With HSE06, we obtain for a (100)-oriented C8H9CoNO6 surface [P-1] (outermost layer H (out of CH), subsurface O, H, H, O, H, HN, O, CoH, C (out of CH) and HO, from the bulk band edges) an E$_{vac}$ − E$_{VBM}$ of 5.8 eV. With r2SCAN, we obtain for the (102) surface of Na2SrMg(PO4)2 [C2/c] (ending in Na (out of Na2SrMgO2) over O, O, O, P, NaSrMgO2 (out of Na2SrMgO2) and P, from the bulk band edges) an E$_{vac}$ − E$_{VBM}$ of 4.9 eV. With r2SCAN, we obtain for the (100) surface of K2InCl5·H2O [Pnma] (ending in Cl over O, from the bulk band edges) an E$_{vac}$ − E$_{VBM}$ of 7.9 eV. Calculations on an orthorhombic Lu$_2$TiO$_5$(101) slab [Pnma] (O termination above Ti, Lu, O, 2 O, O, O, Ti, Lu, LuO and O, from the bulk band edges) with HSE06 yield an E$_{vac}$ − E$_{VBM}$ of 7.3 eV. Calculations on a monoclinic CoV$_2$Se$_4$(40$\bar{1}$) slab [C2/m] (Co$_{0.5}$Se$_{0.5}$ (out of CoSe$_2$) termination above half a plane of V, half a plane of Se, half a plane of Se, half a plane of V, Co$_{0.5}$Se$_{1.5}$ (out of CoSe$_2$) and V, from the bulk band edges) with r2SCAN yield an E$_{vac}$ − E$_{VBM}$ of 4.7 eV. With HSE06, we obtain for the (100) surface of TaNbO4 [C2/m] (ending in O over Nb, from the bulk band edges) an E$_{vac}$ − E$_{VBM}$ of 4.5 eV. With HSE06, we obtain for an orthorhombic ordered CdTe$_{0.75}$S$_{0.25}$(100) slab [Pmm2] (Cd$_2$Te$_2$ termination above Cd$_2$TeS, from the bulk band edges) an E$_{vac}$ − E$_{VBM}$ of 5.8 eV. Calculations on a cubic Y$_3$Cu$_3$Sb$_4$(211) slab [I$\bar{4}$3d] (Cu termination above Sb, from the bulk band edges) with HSE06 yield an E$_{vac}$ − E$_{VBM}$ of 5.3 eV. With r2SCAN, we obtain for the (10-11) surface of La3SnO6 [R-3] (ending in O over La, from the bulk band edges) an E$_{vac}$ − E$_{VBM}$ of 3.5 eV. Calculations on a CaTi2O4-type MgAl$_2$O$_4$(001) slab (O termination above Al, from the bulk band edges) with HSE06 yield an E$_{vac}$ − E$_{VBM}$ of 8.3 eV. With r2SCAN, we obtain for a cubic Bi$_{12}$TiO$_{20}$(110) slab [I23] (half a plane of Bi termination above 3 O, from the bulk band edges) an E$_{vac}$ − E$_{VBM}$ of 5.7 eV. With HSE06, we obtain for a tetragonal Cu$_2$MgGeTe$_4$(101) slab [I$\bar{4}$2m] (half a plane of Mg termination above Te, from the bulk band edges) an E$_{vac}$ − E$_{VBM}$ of 5.5 eV. Calculations on a monoclinic TeOF$_2$(100) slab [P2$_1$] (half a plane of F termination above Te, from the bulk band edges) with HSE06 yield an E$_{vac}$ − E$_{VBM}$ of 8.5 eV. With r2SCAN, we obtain for a triclinic Pr$_2$Mn$_3$Sb$_4$S$_{12}$(001) slab [P$\bar{1}$] (Mn termination above S (out of SbS) and SbS, from the bulk band edges) (remark: 4f levels left out) an E$_{vac}$ − E$_{VBM}$ of 4.5 eV. With r2SCAN, we obtain for a monoclinic AlNbO$_4$(111) slab [C2/m] (O termination above NbO and Al, from the bulk band edges) an E$_{vac}$ − E$_{VBM}$ of 7.7 eV. With r2SCAN+U, we obtain for an orthorhombic CsCoCl$_3$·2H$_2$O(100) slab [Pcca] (H termination above Cl, from the bulk band edges) an E$_{vac}$ − E$_{VBM}$ of 6.9 eV.